Crystal & Case & Functional & Remark & Transition level above valence band of amorphous La2O3 (-1/-2) [eV] \\
\hline
interstitial-type O defect near the boundary of non-crystalline La2O3 on non-crystalline SiO2 & host: amorphous La2O3, depth from interface 1: 4.4 Å, coordination at charge +2: 2 La + 1 Si, at charge -2: 2 La + 1 Si & HISS & one site in one model; a metastable level in HSE06; includes a wider rearrangement of the stack; the defect moves or rebonds away from this site; its depth differs with its charge; the same calculation in HSE06 missed its lab check & 1.53 \\